Calculated properties

With DFT (PBEsol), we obtain for a neutral vacancy on the nickel sublattice (v_{Ni}) in V₂CoNiSi₂ in R3m, no. 160 (24-atom cell) a net spin magnetic moment per cell of 0.001 Bohr magnetons and a largest local magnetic moment (spin contribution) of 0.000 Bohr magnetons.